Calculated properties

Crystal & System & Method & Remark & Spin-up areal resistance [fΩ m²] & Specific resistance, ↓ spin channel only [fΩ m²] \\
\hline
Mn_Al substitution at the Σ3 (112)[1$\bar{1}$0] STGB in CsCl-type NiAl & solute coverage 4.98 atoms/nm² & r2SCAN + Landauer transport & this method missed its lab check on pure metals' clean boundaries; what a magnetic solute adds depends strongly on the functional; may not be converged & 0.594 & 1.27 \\
Mn substituting for Ru at the Σ3 (112)[1-10] symmetric tilt grain boundary in CsCl-type RuAl & 2.29 solute atoms per nm² & PBEsol + Landauer transport & the same calculation in r2SCAN missed its lab check on pure metals' clean boundaries; what a magnetic solute adds depends strongly on the functional; may not be converged & 1.78 & 1.88 \\
Ni at the symmetric Σ11 (113)[1$\bar{1}$0] tilt GB in face-centered cubic Rh & Rh-site substitution, solute areal density 8.35 nm⁻² & PBEsol + Landauer transport & the same calculation in r2SCAN missed its lab check on pure metals' clean boundaries; what a magnetic solute adds depends strongly on the functional; the functionals differ on the solute's moment; may not be converged; its magnetic state is unsure & 0.558 & 0.558 \\
Mn at the symmetric Σ11 (113)[1$\bar{1}$0] tilt GB in face-centered cubic Ir & Ir-site substitution, solute areal density 1.17 nm⁻² & LDA + Landauer transport & the same calculation in r2SCAN missed its lab check on pure metals' clean boundaries; what a magnetic solute adds depends strongly on the functional; may not be converged & 0.589 & 0.653 \\
Co solute at the Cu Σ5(310)[001] STGB (fcc) & Cu-site substitution, solute areal density 1.24 nm⁻² & LDA + Landauer transport & the same calculation in r2SCAN missed its lab check on pure metals' clean boundaries; the functionals differ widely on the added resistance; what a magnetic solute adds depends strongly on the functional; may not be converged & 0.313 & 0.722 \\
Co solute at the (10$\bar{1}$3)[1$\bar{2}$10] STGB in hcp Ru & Ru-site substitution, solute areal density 4.5 nm⁻² & LDA + Landauer transport & the same calculation in r2SCAN missed its lab check on pure metals' clean boundaries; the functionals differ widely on the added resistance; what a magnetic solute adds depends strongly on the functional; the functionals differ on the solute's moment; may not be converged; its magnetic state is unsure & 0.739 & 0.655 \\
Cu(111) (A1)/RuAl(110) (CsCl prototype) heterojunction & layers listed bottom to top, 12:5 commensurate supercell, up to 1.9% strain, close-packed directions misaligned by 5° between successive crystals & r2SCAN + Landauer transport & this method missed its lab check on sharp joins of pure metals; an idealized interface; it has moments that may be an artifact & 2.12 & 2.02 \\
Mn at the Σ3 (112)[1-10] symmetric tilt grain boundary (coherent twin) in bcc Mo & substituting for Mo, 8.22 solute atoms per nm² & PBEsol + Landauer transport & the same calculation in r2SCAN missed its lab check on pure metals' clean boundaries; the solute changed the boundary's structure; the functionals differ widely on the added resistance; what a magnetic solute adds depends strongly on the functional; may not be converged & 1.51 & 1.60 \\